DFT results

Crystal & Symmetry & Case & Method & Remark & Result \\
\hline
Ru₃Hf₅ & P4/mmm, tetragonal & - & r2SCAN & - & bulk modulus 171 GPa \\
Bi₄Pt₃Se₂ & P31m, trigonal & - & r2SCAN+rVV10 & - & magnetic moment 0.00 μB per atom \\
PrIrBr & P-3m1 & - & r2SCAN+rVV10 & - & bulk modulus 44 GPa \\
Ta₃O₆N & Cm, monoclinic & Mo_Ta center & the study of a defect (r2SCAN, against HSE06's band edges) & - & defect's formation energy in mid-gap, under the growth that favours it 1.31 eV \\
AlScZnO₄ & Cmcm, orthorhombic & (130)-oriented surface & r2SCAN & - & surface energy 1.32 J/m² \\
Zr₂N & P4₂/mnm, tetragonal & - & PBEsol & - & density 6.92 g/cm³; energy above competing phases -31 meV/atom; states at Fermi level 0.49 per eV per atom \\
Al₃NiHf₂ & P6₃/mmc, hexagonal & - & r2SCAN, from the Fermi surface & - & mean plasma frequency 3.18 eV \\
LaCoGeN & P4/nmm & - & r2SCAN & - & bulk modulus 145 GPa \\
Tc₂MoP₁₂ & C2/c, monoclinic & - & r2SCAN & - & magnetic moment 0.00 μB per atom \\
Be₂MgSe₃ & Cc, monoclinic & - & r2SCAN & - & volume 19.9 Å³ per atom \\
D019 Al₃Gd & - & - & r2SCAN & - & largest atomic moment 7.15 μB; magnetisation 0.00 T; size of the spin polarisation at Fermi level 0.00 %; lead of parallel spins over the best other order -24 meV per magnetic atom \\
InZnAgTe₃ & Cm, monoclinic & - & HSEsol & - & calculated band gap 0.98 eV \\
Ag₄In₃GaSe₈O₃₂ & C2/m, monoclinic & (20-1)-oriented surface & r2SCAN & - & surface energy 0.30 J/m² \\
Cu2CdSiTe3S & Cm & - & r2SCAN+rVV10 & - & bulk modulus 62 GPa \\
In₄SbSe₃ & I4/mmm, tetragonal & - & r2SCAN+rVV10 & - & share of the equilibrium shape on {001} 13.6 % \\
Pd₇MnP₂ & I4/mmm, tetragonal & (101)-oriented surface & r2SCAN & - & surface energy 1.36 J/m² \\
Bi4As2Se3 & P-3m1 & - & HSE06+D3 & - & volume 27.0 Å³ per atom \\
In3Al5O12 & Ia-3d & - & HSE06 & - & volume 10.3 Å³ per atom \\
Al₂Pd & Fm-3m, cubic & - & r2SCAN & - & volume 17.1 Å³ per atom \\
WScN₃ & R3c, rhombohedral & - & r2SCANh & - & calculated least direct gap 2.51 eV; calculated band gap with spin-orbit coupling 2.34 eV; density 7.82 g/cm³; energy above competing phases 60 meV/atom \\
Ca₂₃Ge₄TeO₃₂ & Amm2, orthorhombic & - & r2SCAN & - & shear modulus 68 GPa; Young's modulus 169 GPa \\
RhGeTe₄ & C2/m, monoclinic & - & r2SCAN+rVV10 & - & density 7.43 g/cm³; energy above competing phases 32 meV/atom; cohesive energy 3.56 eV/atom; states at Fermi level 0.44 per eV per atom \\
V₈TmGd₇F₄₈ & Fm-3m, cubic & - & r2SCAN+U & 4f moments left out; the magnetic order is undecided & largest atomic moment 6.85 μB; magnetisation 0.34 T; lead of parallel spins over the best other order -2 meV per magnetic atom \\
anti-Ruddlesden-Popper Ca4Sb2O & I4/mmm & - & r2SCAN+rVV10 & - & density 3.95 g/cm³; energy above competing phases -74 meV/atom; cohesive energy 4.35 eV/atom \\
ScBiS₃ & R3c, rhombohedral & (01-12)-oriented surface & r2SCAN+rVV10 & - & surface energy 0.53 J/m² \\
Ba3SnN & P4/mmm & - & r2SCAN & - & volume 34.0 Å³ per atom \\
MgZn3O4 & Pmn21 & (010) surface & r2SCAN & on (010), nearest to O and Zn & barrier to splitting gaseous H2 in r2SCAN 0.042 eV; barrier to splitting adsorbed H2 in r2SCAN 0.19 eV; transition-state energy for splitting H2 in r2SCAN 0.04 eV \\
B₂C₁₈O₄F₁₂ & P2₁/c, monoclinic & - & a learned potential, on slabs that it relaxed and DFT didn't & - & mean surface energy of the equilibrium shape, from slabs that a learned potential relaxed and DFT didn't 0.13 J/m²; share of the equilibrium shape on its main form of face, from slabs that a learned potential relaxed and DFT didn't 42 %; flatness of the equilibrium shape, from slabs that a learned potential relaxed and DFT didn't 1.11; elongation of the equilibrium shape, from slabs that a learned potential relaxed and DFT didn't 1.34; sphericity of the equilibrium shape, from slabs that a learned potential relaxed and DFT didn't 0.88 \\
AlGaSb₂ & R3m, rhombohedral & - & HSE06 with spin-orbit coupling where it matters, averaged at 300 K, over all directions & - & mean hole mass in HSE06 0.34 mₑ \\
Ir₇U₄Ge₆ & Im-3m, cubic & - & r2SCAN & - & calculated band gap 0.00 eV \\
Hg₃Na & P6₃/mmc, hexagonal & - & r2SCAN & - & magnetic moment 0.00 μB per atom \\
Li2ZnSnS4 & Pc & - & DD-r2SCANH with spin-orbit coupling & - & excess of the least direct gap over the band gap by DD-r2SCANH 0.00 eV \\